Computed values

Calculations on CuAgF₄ in P2₁/c, monoclinic with Boltzmann equation in r2SCAN+U (remark: without scattering by spins) yield a r2SCAN+U Boltzmann-transport phonon thermal conductivity anisotropy factor (highest/lowest direction) at T = 300 K of 1.88, a smallest principal value of the lattice thermal conductivity tensor at 300 K from the Boltzmann transport equation with r²SCAN+U of 1.75 W/m-K and an average lattice thermal conductivity at 300 K (r2SCAN+U) of 2.42 W/m-K.

With Boltzmann equation in r2SCAN+U, we obtain for NiSeO4 in Cmcm (remark: without scattering by spins) a r2SCAN+U Boltzmann-transport phonon thermal conductivity anisotropy factor (highest/lowest direction) at T = 300 K of 1.43, a smallest principal value of the lattice thermal conductivity tensor at 300 K from the Boltzmann transport equation with r²SCAN+U of 9.27 W/m-K, a Tr(κph)/3 at 300 K from the phonon Boltzmann equation at the r2SCAN+U level of 10.86 W/m-K and a mean phonon thermal conductivity κph at 300 K and 50 nm grain size calculated using r2SCAN with a Hubbard U correction of 5.9 W/m-K.

With Boltzmann equation in r2SCAN+U, we obtain for MoVFeO₇ in P-1, triclinic (remark: without scattering by spins) a r2SCAN+U Boltzmann-transport phonon thermal conductivity anisotropy factor (highest/lowest direction) at T = 300 K of 1.73, a smallest principal value of the lattice thermal conductivity tensor at 300 K from the Boltzmann transport equation with r²SCAN+U of 1.12 W/m-K and an average lattice thermal conductivity at 300 K (r2SCAN+U) of 1.50 W/m-K.

With Boltzmann equation in r2SCAN+U, we obtain for LaMnGaO5 in Pbam (remark: without scattering by spins) a r2SCAN+U Boltzmann-transport phonon thermal conductivity anisotropy factor (highest/lowest direction) at T = 300 K of 1.13, a smallest principal value of the lattice thermal conductivity tensor at 300 K from the Boltzmann transport equation with r²SCAN+U of 11.95 W/m-K and an average lattice thermal conductivity at 300 K (r2SCAN+U) of 12.87 W/m-K.

Calculations on Cr₂TeO₆ in P4₂/mnm, tetragonal with Boltzmann equation in r2SCAN+U (remark: without scattering by spins) yield a r2SCAN+U Boltzmann-transport phonon thermal conductivity anisotropy factor (highest/lowest direction) at T = 300 K of 1.33, a smallest principal value of the lattice thermal conductivity tensor at 300 K from the Boltzmann transport equation with r²SCAN+U of 38.51 W/m-K and an average lattice thermal conductivity at 300 K (r2SCAN+U) of 42.7 W/m-K.

Calculations on MoLaO₃ in Pnma, orthorhombic with Boltzmann equation in r2SCAN+U (remark: without scattering by spins) yield a r2SCAN+U Boltzmann-transport phonon thermal conductivity anisotropy factor (highest/lowest direction) at T = 300 K of 1.08, a smallest principal value of the lattice thermal conductivity tensor at 300 K from the Boltzmann transport equation with r²SCAN+U of 5.01 W/m-K and a Tr(κph)/3 at 300 K from the phonon Boltzmann equation at the r2SCAN+U level of 5.23 W/m-K.

Calculations on CoTi₂O₁₀P₂ in P2₁/c, monoclinic with Boltzmann equation in r2SCAN+U (remark: without scattering by spins) yield a r2SCAN+U Boltzmann-transport phonon thermal conductivity anisotropy factor (highest/lowest direction) at T = 300 K of 1.32, a smallest principal value of the lattice thermal conductivity tensor at 300 K from the Boltzmann transport equation with r²SCAN+U of 4.18 W/m-K, a Tr(κph)/3 at 300 K from the phonon Boltzmann equation at the r2SCAN+U level of 4.74 W/m-K and a mean phonon thermal conductivity κph at 300 K and 20 nm grain size calculated using r2SCAN with a Hubbard U correction of 2.57 W/m-K.

Calculations on CuTi₂O₁₀P₂ in P2₁/c, monoclinic with Boltzmann equation in r2SCAN+U (remark: without scattering by spins) yield a r2SCAN+U Boltzmann-transport phonon thermal conductivity anisotropy factor (highest/lowest direction) at T = 300 K of 1.26, a smallest principal value of the lattice thermal conductivity tensor at 300 K from the Boltzmann transport equation with r²SCAN+U of 3.17 W/m-K, a Tr(κph)/3 at 300 K from the phonon Boltzmann equation at the r2SCAN+U level of 3.64 W/m-K and a mean phonon thermal conductivity κph at 300 K and 50 nm grain size calculated using r2SCAN with a Hubbard U correction of 2.7 W/m-K.

With Boltzmann equation in r2SCAN+U, we obtain for Ni2SiO4 in Fd-3m (remark: without scattering by spins) a r2SCAN+U Boltzmann-transport phonon thermal conductivity anisotropy factor (highest/lowest direction) at T = 300 K of 1.00, a smallest principal value of the lattice thermal conductivity tensor at 300 K from the Boltzmann transport equation with r²SCAN+U of 28.49 W/m-K and an average lattice thermal conductivity at 300 K (r2SCAN+U) of 28.49 W/m-K.

Calculations on sarcopside-type Ni3(PO4)2 in P21/c with Boltzmann equation in r2SCAN+U (remark: without scattering by spins) yield a r2SCAN+U Boltzmann-transport phonon thermal conductivity anisotropy factor (highest/lowest direction) at T = 300 K of 1.67, a smallest principal value of the lattice thermal conductivity tensor at 300 K from the Boltzmann transport equation with r²SCAN+U of 6.15 W/m-K and a Tr(κph)/3 at 300 K from the phonon Boltzmann equation at the r2SCAN+U level of 8.47 W/m-K.

With Boltzmann equation in r2SCAN+U, we obtain for Li2BaMnV2O8 in P-3 (remark: without scattering by spins) a r2SCAN+U Boltzmann-transport phonon thermal conductivity anisotropy factor (highest/lowest direction) at T = 300 K of 1.16, a smallest principal value of the lattice thermal conductivity tensor at 300 K from the Boltzmann transport equation with r²SCAN+U of 2.82 W/m-K, a Tr(κph)/3 at 300 K from the phonon Boltzmann equation at the r2SCAN+U level of 3.13 W/m-K and a mean phonon thermal conductivity κph at 300 K and 20 nm grain size calculated using r2SCAN with a Hubbard U correction of 1.67 W/m-K.

Calculations on Ga2VO4 in Imma with Boltzmann equation in r2SCAN+U (remark: without scattering by electrons or spins) yield a r2SCAN+U Boltzmann-transport phonon thermal conductivity anisotropy factor (highest/lowest direction) at T = 300 K of 1.12, a smallest principal value of the lattice thermal conductivity tensor at 300 K from the Boltzmann transport equation with r²SCAN+U of 22.84 W/m-K, a Tr(κph)/3 at 300 K from the phonon Boltzmann equation at the r2SCAN+U level of 23.81 W/m-K and a mean phonon thermal conductivity κph at 300 K and 50 nm grain size calculated using r2SCAN with a Hubbard U correction of 8.6 W/m-K.

With Boltzmann equation in r2SCAN+U, we obtain for NiV2O6 in C2/m (remark: without scattering by spins) a r2SCAN+U Boltzmann-transport phonon thermal conductivity anisotropy factor (highest/lowest direction) at T = 300 K of 2.21, a smallest principal value of the lattice thermal conductivity tensor at 300 K from the Boltzmann transport equation with r²SCAN+U of 3.01 W/m-K and an average lattice thermal conductivity at 300 K (r2SCAN+U) of 5.01 W/m-K.

With Boltzmann equation in r2SCAN+U, we obtain for Cr₁₀Fe₅Li₃O₂₄ in Cm, monoclinic (remark: without scattering by spins) a r2SCAN+U Boltzmann-transport phonon thermal conductivity anisotropy factor (highest/lowest direction) at T = 300 K of 1.15, a smallest principal value of the r2SCAN+U lattice thermal conductivity tensor at 300 K of 24.69 W/m-K and a Tr(κph)/3 at 300 K from the phonon Boltzmann equation at the r2SCAN+U level of 26.88 W/m-K.

With Boltzmann equation in r2SCAN+U, we obtain for Cu3ZnV4O14 in P1 (remark: without scattering by spins) a r2SCAN+U Boltzmann-transport phonon thermal conductivity anisotropy factor (highest/lowest direction) at T = 300 K of 1.90, a smallest principal value of the r2SCAN+U lattice thermal conductivity tensor at 300 K of 0.94 W/m-K and a Tr(κph)/3 at 300 K from the phonon Boltzmann equation at the r2SCAN+U level of 1.48 W/m-K.

With Boltzmann equation in r2SCAN+U, we obtain for tetragonal MoNiSr₂O₆ (remark: without scattering by spins) a r2SCAN+U Boltzmann-transport phonon thermal conductivity anisotropy factor (highest/lowest direction) at T = 300 K of 1.16, a smallest principal value of the lattice thermal conductivity tensor at 300 K from the Boltzmann transport equation with r²SCAN+U of 2.43 W/m-K and a Tr(κph)/3 at 300 K from the phonon Boltzmann equation at the r2SCAN+U level of 2.56 W/m-K.